DFT results

At the HSE06@PBE level, Tl₃NbSe₄ [I4̄3m, no. 217] shows a calculated smallest direct gap of 2.949 eV.

At the PET-MAD-S 1.6 (machine-learned potential) level, Ga₅InN₆ [P2/m, no. 10] shows a volume of 9.9 Å³/atom.